| formula | case | theory | remark | result |
|---|---|---|---|---|
| gas-phase reaction Al(CH3CH(CH2)CH3)F2 → Al(CH3)F2 + CH3CHCH2 | - | ωB97M-V//PBE0-D3(BJ) | this method missed its lab check on main-group barriers | ΔH‡(298 K), single step 154.6 kJ mol⁻¹ |
| gas-phase formation of Ga(C2H5)2(SiH3) and SiH3CH2CH3 from Ga(C2H5)3 and Si2H6 by silylation | - | r2SCAN-D4//ωB97X-D3(BJ) | not checked against measurements | singlet TS enthalpy relative to isolated reactants (T = 298 K) 105.8 kJ mol⁻¹ |
| the gas-phase reaction HfCp2Cl2 + HF → HfCp2FCl + HCl | - | r2SCAN-D4//PBE0-D3(BJ) | not checked against measurements; the barrier from the reactants' complex may be much higher | one-step barrier height in enthalpy at 298 K with respect to the free reactants 9.0 kJ mol⁻¹ |
| the gas-phase silylation Al(CH3CH(CH3)O)(CH3)2 + SiH4 → Al(CH3CH(CH3)O)(SiH3)(CH3) + CH4 | - | PW6B95-D3(BJ)//ωB97X-D3(BJ) | not checked against measurements | singlet TS enthalpy relative to isolated reactants (T = 298 K) 139.5 kJ mol⁻¹ |
| the gas-phase reaction Al(N(CH3)2)2I → AlH(N(CH3)2)I + CH3NCH2 | - | ωB97M(2)//PBE0-D3(BJ) | the same calculation in ωB97M-V missed its lab check on main-group barriers | ΔH‡(298 K), single step 178.3 kJ mol⁻¹ |
| gas-phase reaction CoCp(CO) + Si(OH)(OSiH3)3 → CoH(OSi(OSiH3)3)Cp(CO) | second reactant: a molecular model of a lone silanol; surface modeled: silica | ωB97M-V//ωB97X-D3(BJ) | not checked against measurements | activation enthalpy ΔH‡ at 298 K for the triplet pathway from isolated reactants 107.7 kJ mol⁻¹ |
| gas-phase protolysis Ni(CH2CHCH2)Cp + HI → Ni(CH2CHCH2)I + CpH | - | ωB97M-V//ωB97X-D3(BJ) | this method missed its lab check on activation energies | singlet TS enthalpy relative to isolated reactants (T = 298 K) 47.6 kJ mol⁻¹ |
| the gas-phase reaction Hf(iPr)(NMe2)3 → HfH(NMe2)3 + propene | - | PBE0-D3(BJ) | not checked against measurements | one-step activation enthalpy at 298 K 136.2 kJ mol⁻¹; ΔS‡ (298 K, 1 bar), one step -15 J/(mol K) |
| gas-phase reaction SiCl3(CH2CH2CH3) + cyclo[OSiH2OSiH2OSiH2OSiH2] → SiCl2(CH2CH2CH3)(OSiH2OSiH2OSiH2OSiH2Cl) | second reactant: a molecular model of a siloxane ring of four Si; surface modeled: silica | PW6B95-D3(BJ)//ωB97X-D3(BJ) | not checked against measurements; part of the path wasn't followed, so the barrier may be higher | singlet TS enthalpy relative to isolated reactants (T = 298 K) 93.6 kJ mol⁻¹ |
| the gas-phase reaction Zr(OMe)4 + H2S → Zr(OMe)3(SH) + MeOH | - | PBE0-D3(BJ) | not checked against measurements; the saddle lies below the separated products; the barrier from the reactants' complex may be much higher | one-step barrier height in enthalpy at 298 K with respect to the free reactants 2.0 kJ mol⁻¹; ΔS‡ (298 K, 1 bar), one step, relative to separated reactants -142 J/(mol K) |
| the gas-phase reaction MoH2Cp2 + Si(OH)(NH2)3 → MoH2(OSi(NH2)3)Cp + CpH | second reactant: a molecular model of a silanol on nitride; surface modeled: silicon nitride | r2SCAN-D4//ωB97X-D3(BJ) | not checked against measurements | singlet TS enthalpy relative to isolated reactants (T = 298 K) 126.3 kJ mol⁻¹ |
| gas-phase reaction ZnEt2 → ZnHEt + C2H4 | - | PBE0-D3(BJ) | not checked against measurements | one-step activation enthalpy at 298 K 184.2 kJ mol⁻¹; ΔS‡ (298 K, 1 bar), one step -16 J/(mol K) |
| gas-phase reaction Li(Me-amd) + H2O → Li(OH) + HMe-amd | Me-amd: N,N'-dimethylacetamidinato | PBE0-D3(BJ) | not checked against measurements; the saddle lies below the separated products; the reactants first form a complex; the barrier from the reactants' complex may be much higher | one-step barrier height in enthalpy at 298 K with respect to the free reactants -72.7 kJ mol⁻¹; ΔS‡ (298 K, 1 bar), one step, relative to separated reactants -149 J/(mol K) |
| the gas-phase insertion SiH2I2 + SiCl2 → SiHCl2SiHI2 | - | ωB97M-V//ωB97X-D3(BJ) | this method missed its lab check on activation energies | singlet TS enthalpy relative to isolated reactants (T = 298 K) 72.9 kJ mol⁻¹ |
| homogeneous gas reaction MoO2F2 + H2 → Mo(OH)2F2 (addition route) | - | r2SCAN-D4//ωB97X-D3(BJ) | not checked against measurements | singlet TS enthalpy relative to isolated reactants (T = 298 K) 189.5 kJ mol⁻¹ |
| reaction of ZrF4 with N2H4 to form Zr(NH2NH)F3 and HF in the gas phase | - | ωB97M-V//ωB97X-D3(BJ) | this method missed its lab check on activation energies; the saddle lies below the separated products | singlet TS enthalpy relative to isolated reactants (T = 298 K) 33.0 kJ mol⁻¹ |